DFT results

Calculations on the Mo interstitial ($\mathrm{Mo_{i}}$) in diamond cubic Si (charge +1, spin 1/2, about C3v symmetry, nucleus: Si with 4 Si at 2.35 to 2.36 Å, 4.5 Å from the atom with the most spin, mean of 6 alike) with HSE06 (remark: sensitive to the k-mesh; the isotropic part lacks core polarization) yield an isotropic HFCC of ²⁹Si of 4.65 MHz and an axial spin-dipolar term b of the ²⁹Si A-tensor (A∥ = a$_{iso}$ + 2b) of 0.32 MHz.